According to rVV10, RhGaBr6 in C2 has a softest optical mode frequency at q = 0 (negative if unstable) of 66.12 cm⁻¹. According to DFT-LDA, VIr3 in Pmmn has a formation energy from the elements of -0.47 eV/atom. According to DFT (r2SCAN), ordered Sr0.75Ca0.25Br2 in I4/mmm (ε_[001] = +3%, uniaxial) has a softest optical mode frequency at q = 0 (negative if unstable) of -31.54 cm⁻¹. At the hybrid DFT (HSE06) level, Ga3PAs2 in Cmc21 shows a calculated smallest direct gap of 1.721 eV.